{"formula": "Mg2Rh2Hg", "sg": "Cmcm", "case": "(010) surface, slab: large", "xc": "learned potential, on a structure that it relaxed and DFT didn't", "E_ads of CO (MLIP energy and geometry, no DFT relaxation) [eV]": -0.49}
{"formula": "IrMg2", "sg": "I4/mmm, no. 139", "case": "(001) facet", "xc": "learned potential, on a structure that it relaxed and DFT didn't", "E_ads of CO (MLIP energy and geometry, no DFT relaxation) [eV]": -0.63}
{"formula": "CrMnCuO4", "sg": "P4_122, no. 91", "case": "(110) facet", "xc": "learned potential, on a structure that it relaxed and DFT didn't", "E_ads of CO (MLIP energy and geometry, no DFT relaxation) [eV]": -0.75, "E_ads of H2O (MLIP energy and geometry, no DFT relaxation) [eV]": -0.93, "E_ads(CO) − E_ads(H2O) (MLIP energies, MLIP-relaxed geometry, no DFT relaxation) [eV]": 0.18}
{"formula": "ZrRh3Au2", "sg": "P-3m1", "case": "(10-10) surface", "xc": "learned potential, on a structure that it relaxed and DFT didn't", "E_ads of CO (MLIP energy and geometry, no DFT relaxation) [eV]": -2.05}
{"formula": "NiIrSb2", "sg": "P-3m1", "case": "(10-10) surface", "xc": "learned potential, on a structure that it relaxed and DFT didn't", "E_ads of CO (MLIP energy and geometry, no DFT relaxation) [eV]": -1.28}
{"formula": "Nb3NaN4", "sg": "P-3m1, no. 164", "case": "(0001) facet, slab: large", "xc": "learned potential, on a structure that it relaxed and DFT didn't", "E_ads of CO (MLIP energy and geometry, no DFT relaxation) [eV]": -1.76}
{"formula": "pyrite-type Bi2Pt", "case": "(100) facet", "xc": "learned potential, on a structure that it relaxed and DFT didn't", "E_ads of CO (MLIP energy and geometry, no DFT relaxation) [eV]": -0.57}
{"formula": "Nb3Ir5", "sg": "I4/mmm", "case": "(101) surface", "xc": "learned potential, on a structure that it relaxed and DFT didn't", "E_ads of CO (MLIP energy and geometry, no DFT relaxation) [eV]": -1.90}
{"formula": "Al3Zn2Ir4", "sg": "I4/mmm, no. 139", "case": "(001) facet", "xc": "learned potential, on a structure that it relaxed and DFT didn't", "E_ads of CO (MLIP energy and geometry, no DFT relaxation) [eV]": -0.22}
{"formula": "Au3Nb8N4", "sg": "R3m, no. 160", "case": "(0001) facet, slab: large", "xc": "learned potential, on a structure that it relaxed and DFT didn't", "E_ads of CO (MLIP energy and geometry, no DFT relaxation) [eV]": -0.51}